At the HSE06 level, ZrNbSn (I4/mmm) (+3% biaxial strain in the (110) plane, other dimensions held) shows a lowest optical phonon at the zone centre (negative if imaginary) of 85.12 cm⁻¹.
According to PBEsol, WGe<sub>2</sub> (P6<sub>2</sub>22) has a formation energy of 0.05 eV per atom.
According to HSE06, AlGa3Sb2Bi2 (Fmm2) has a density of states within about 0.4 eV of the Fermi level of 0.029 states/eV per atom, a highest zone-centre vibration of the computed cell of 300.3 cm⁻¹ and an energy of mixing from Ga2SbBi and Al2SbBi in the P-4m2 structure of 3.015 meV/atom.
At the PBEsol level, Li<sub>2</sub>Cu<sub>3</sub>Ni<sub>3</sub> (Fmmm) shows a transverse speed of sound in a polycrystal of 2.630 km/s and an elastic Debye temperature of 397.0 K.
At the OFR2 level, GeC (R-3m) (+3% biaxial strain in the (10-10) plane) shows a volume of 13.0 Å³ per atom.
According to PET-OMat-S (machine-learned potential), ordered PbS<sub>0.2</sub>Te<sub>0.8</sub> (R3m) (remark: doubtful: it relaxed to a cell whose proportions differ from the given one's by over 8%; without LO-TO splitting) has a highest zone-center phonon of 184 cm⁻¹.
At the PBEsol level, Mg<sub>3</sub>TiAg<sub>4</sub> (P4/mmm) (on the lattice of Mg3ScAg4) shows a resistivity from phonons at 300 K (in the basal plane) of 24.06 μΩ cm, a resistivity from phonons at 300 K (along c) of 18.92 μΩ cm, an electron-phonon coupling constant λ of 0.284 and an electrons' mean free path at 300 K of 6.909 nm.
At the PET-OMat-S (machine-learned potential) level, RhIn2 (P4/mmm) shows an elastic constant C44 of 30.07 GPa, a Poisson's ratio (Hill average) of 0.321, a longitudinal speed of sound in a polycrystal of 3.946 km/s, a transverse speed of sound in a polycrystal of 2.028 km/s and an elastic Debye temperature of 242.1 K.
According to PBEsol, K3RbSnGeAs4 (P1) has a formation energy of -0.38 eV per atom.
According to PBEsol, ordered Mg<sub>0.75</sub>Hg<sub>0.25</sub>O (Cmmm) has an elastic Debye temperature of 463.2 K.
At the r2SCAN level, Zr<sub>2</sub>RuIn (P4/mmm) (at 16 GPa) shows a volume of 18.0 Å³ per atom.
According to SevenNet-0 (machine-learned potential), Fe4Ir (I4/m) (+1% uniaxial strain along [110]) (remark: without LO-TO splitting) has a highest zone-center phonon of 303 cm⁻¹.